Computed values

Formula & Symmetry & Case & Method & Remark & Average electron effective mass [m0] & experiment \\
\hline
GeBiSb3Te7 & P3m1 & - & GLLB-SC & - & 0.13 & - \\
Al3Ga2InP6 & #157 & - & PBE+D3 & - & 0.31 & - \\
LiSi2N3 & Cmc21 & - & LDA & - & 0.71 & - \\
alpha-O8P2Sr3 & #166 & - & LAK & - & 0.46 & - \\
Sn3GeSi2N8 & Pm & +0.75% uniaxial strain along [010] & PBE & - & 0.23 & - \\
ordered Mg0.25Zn0.75O & #156 & (0001)-plane biaxial strain: +2%, cell clamped out of plane & r2SCAN & - & 0.23 & - \\
NbO6Pb2Sc & #123 & - & PBEsol & doubtful & 0.43 & - \\
Ba2CdB6O12 & R-3 & - & PBE & - & 0.59 & - \\
Ge2N2O & #44 & +1.5% uniaxial deformation along [010] & PBE & - & 0.33 & - \\
N2SiZn & #160 & at a pressure of 15 GPa & MS2 & - & 0.44 & - \\
ordered In0.75Ga0.25Te & #97 & - & r2SCAN & - & 0.17 & - \\
4H-SiC & P63mc & - & LDA & - & 0.36 & electron mass = 0.36 m_e (4H, conductivity) \\
cubic perovskite BaO3Ti & - & at a pressure of 4.5 GPa & PBE & - & 0.59 & BaO3Ti (phase not stated) at ambient pressure: electron mass = 10 m_e (smallest effective mass, slightly oxygen-deficient) \\
AlC2LuMg & #115 & - & PBE & - & 0.28 & - \\
ordered GeS0.125Se0.5Te0.375 & #6 & - & r²SCAN+rVV10 & - & 0.26 & - \\
ordered W0.75Mo0.25O3 & #38 & -2% uniaxial deformation along [100] & PBEsol & doubtful & 0.23 & - \\
Cs2NaBiBr6 & Fm-3m & - & SCAN & - & 0.45 & - \\
AgAuO8Re2 & #82 & - & PBEsol & - & 0.78 & - \\
C2SiZr & #160 & [0001] axis strained by +1.6%, remaining dimensions unchanged & PBEsol & - & 0.49 & - \\
ordered Ge0.1Si0.9 & #8 & +2% uniaxial deformation along [010] & PBEsol & doubtful: the gap is so narrow that the bands may be inverted & 0.28 & - \\
BaLaGaO4 & I4mm & - & r2SCAN & - & 0.62 & - \\
Cu2S4ZnZr & #121 & - & LDA & doubtful & 0.72 & - \\
ZrSi5N8 & Pm & - & GFN1-xTB (tight binding) & doubtful & 4.71 & - \\
O2Ti(B) & - & [010] axis strained by +2%, remaining dimensions unchanged & PBE & - & 2.23 & unstrained TiO2 (anatase, I41/amd): electron mass = 1 m_e (smallest effective mass, slightly oxygen-deficient) \\